1. potassium bismuth tungstate (KBiW2O8) (space group I-4): r²SCAN (remark: doubtful: two programs disagree under PBEsol) hole mass (harmonic mean over directions) 2.067 m_e
2. CaHe2SnF6 (space group Fm-3m): r²SCAN (remark: doubtful) hole mass (harmonic mean over directions) 4.345 m_e
3. KAsF4 (space group C2): LDA (remark: doubtful) hole mass (harmonic mean over directions) 6.386 m_e
4. LiZn2GaO4 (space group I-42m): PBEsol+SOC hole mass (harmonic mean over directions) 0.889 m_e